compound; symmetry; functional; theoretical E_gap [eV]
NaBeAs; P-6m2; PBEsol; 0.5
Ta5NbN6; Imm2; PBEsol; 0.0